PBEsol on r²SCAN+rVV10 geometries run on free-standing (001) slab of polar orthorhombic (Pca21) Hf₀.₅Zr₀.₅O₂ with 6 cation layers, polar axis c, Hf and Zr in alternate planes, 1×2 cell, with 2 × (OH⁻ added on the positive face and H⁺ added on the negative face), doped with 2 Sm for Hf and 1 O vacancy per 53 Å² cell, dopants in the middle layers (remark: not checked against measurements; the doped film is only metastable; includes a rearrangement of a face; sensitive to the arrangement of H; its sign can depend on which middle layer the dopants took) finished: change on doping in the vacuum-level step (polarization's positive face minus polarization's negative face) = -1.08 eV
LAK ΔSCF on r²SCAN geometries run on In-Ga-O in the amorphous phase (In:Ga at. ratio 1:5), Ga atom (neighbours O at 1.83, 1.85 and 1.87 Å; H at 1.52 Å; nearest metal Ga at 2.83 Å; 1.52 Å from the defect) at an O vacancy holding two H (charge 0; as two H on metals; the missing O was bonded to 3 Ga; nearest metals Ga at 1.9 Å, Ga at 1.9 Å, Ga at 2.1 Å, Ga at 3.1 Å and Ga at 3.6 Å) (remark: not checked against measurements; a learned potential made the glass) finished: core-level Ga 2p binding-energy shift (relative to its element's mean in the defect-free film) = -0.50 eV